First-principles data

* KClO4·H2O in P1: r2SCAN+rVV10 ρ 2.36 g/cc, energy relative to competing phases 37 meV atom⁻¹, crystal binding energy relative to isolated atoms 3.21 eV/atom
* CsMnCl3 in R-3m: r2SCAN+U+rVV10 ρ 3.55 g/cc, energy relative to competing phases -22 meV atom⁻¹; vs observed: density = 3.48 g/cm³ (CsMnCl3 I (rhombohedral, 9-layer), immersion)
* K3MnThCl9 in R-3: r2SCAN+U+rVV10 ρ 2.98 g/cc, energy relative to competing phases 36 meV atom⁻¹
* Li4BeAs2 in R3m: r²SCAN ρ 3.08 g/cc, energy relative to competing phases 84 meV atom⁻¹, crystal binding energy relative to isolated atoms 2.90 eV/atom
* CrWCl6 in Cm: r²SCAN ρ 3.98 g/cc, energy relative to competing phases 25 meV atom⁻¹, crystal binding energy relative to isolated atoms 3.65 eV/atom
* Tl2Cu2HfTe4 in C222: r2SCAN+rVV10 ρ 7.79 g/cc, crystal binding energy relative to isolated atoms 3.75 eV/atom
* La2Mn2Si2C in C2/m: r²SCAN ρ 5.75 g/cc, crystal binding energy relative to isolated atoms 5.02 eV/atom, density of states at the Fermi level 0.169 per eV per atom
* NaLiLa2S4 in R-3m: r2SCAN+rVV10 ρ 3.77 g/cc, energy relative to competing phases 42 meV atom⁻¹, crystal binding energy relative to isolated atoms 5.05 eV/atom
* CrS in R-3: r2SCAN+rVV10 ρ 3.68 g/cc, energy relative to competing phases 135 meV atom⁻¹, crystal binding energy relative to isolated atoms 4.18 eV/atom; vs observed: CrS (phase not stated): density = 4.1 g/cm³, cohesive energy = 824 kJ/mol, or 4.27 eV per atom (heats of formation)
* ordered SrBr0.5Cl1.5 in Pn-3m: r²SCAN ρ 3.34 g/cc, energy relative to competing phases 22 meV atom⁻¹, crystal binding energy relative to isolated atoms 4.20 eV/atom
* KAg3HgS3 in P-6c2: r2SCAN+rVV10 ρ 5.77 g/cc, energy relative to competing phases 53 meV atom⁻¹, crystal binding energy relative to isolated atoms 2.94 eV/atom
* RbTmS2 in R-3m: GGA-PBE ρ 4.92 g/cc, energy relative to competing phases -174 meV atom⁻¹
* Lu5Sc2Ir2S2 in Imm2: GGA-PBE ρ 9.91 g/cc, crystal binding energy relative to isolated atoms 5.65 eV/atom, density of states at the Fermi level 0.54 per eV per atom
* Na2AgAuS2 in Ibam: GGA-PBEsol ρ 4.86 g/cc
* bismuth sulfochloride in P21/m: r2SCAN+rVV10 ρ 5.78 g/cc, energy relative to competing phases 13 meV atom⁻¹, crystal binding energy relative to isolated atoms 3.13 eV/atom; vs observed: BiSCl (Pnma): density = 6.04 g/cm³ (298 K, X-ray)
* Tl2Hg3S4 in R3m: GGA-PBEsol ρ 7.92 g/cc
* Na2Ni3Se4 in Immm: r²SCAN ρ 5.21 g/cc, energy relative to competing phases 75 meV atom⁻¹, crystal binding energy relative to isolated atoms 3.48 eV/atom
* ThP2 in Pnma: r2SCAN+rVV10 ρ 7.46 g/cc, energy relative to competing phases 24 meV atom⁻¹, crystal binding energy relative to isolated atoms 5.76 eV/atom, density of states at the Fermi level 0.12 per eV per atom
* Sr4MnO5 in C2/m: r2SCAN+U ρ 4.76 g/cc, energy relative to competing phases 59 meV atom⁻¹
* Cs2Ag3Se2Cl in R-3m: GGA-PBE ρ 4.20 g/cc, energy relative to competing phases 32 meV atom⁻¹, crystal binding energy relative to isolated atoms 2.79 eV/atom
* CsVF3 in Pm-3m: r²SCAN ρ 5.13 g/cc, crystal binding energy relative to isolated atoms 4.66 eV/atom
* CeCoAl in Pnma: r²SCAN ρ 6.85 g/cc, energy relative to competing phases 32 meV atom⁻¹, crystal binding energy relative to isolated atoms 4.53 eV/atom, density of states at the Fermi level 0.36 per eV per atom
* ScNi4Zn3 in P4/mmm: GGA-PBE ρ 7.63 g/cc, energy relative to competing phases 29 meV atom⁻¹, crystal binding energy relative to isolated atoms 3.63 eV/atom, density of states at the Fermi level 0.57 per eV per atom
* K4AuTlSn3 in Cc: GGA-PBE ρ 4.48 g/cc, energy relative to competing phases -22 meV atom⁻¹, crystal binding energy relative to isolated atoms 2.32 eV/atom